the reaction Al(acac)(CH3)* → Al(CH3)* + acac* on Mo(110) (acac: acetylacetonate) was studied in harmonic transition-state theory on optB88-vdW//rev-vdW-DF2 (remark: the same calculation in rev-vdW-DF2 missed its lab check on barriers; DFT didn't follow the whole path), where its log10 k_f(200 °C) in s⁻¹ equals 6.6, its log10 k_f(300 °C) in s⁻¹ equals 7.8, its log10 k_f(400 °C) in s⁻¹ equals 8.6 and its log10 k_b (s⁻¹ per site, unit coverages) at 300 °C equals 9.3.
Within harmonic transition-state theory on optB88-vdW//rev-vdW-DF2, the elementary step CHCCHCCH* + * → CHCCHCC* + H* on Ru(0001) (remark: the same calculation in rev-vdW-DF2 missed its lab check on barriers) is found to have a log10 k_f(200 °C) in s⁻¹ of 5.1, a log10 k_f(300 °C) in s⁻¹ of 6.5, a log10 k_f(400 °C) in s⁻¹ of 7.5 and a log10 k_b (s⁻¹ per site, unit coverages) at 300 °C of 6.5.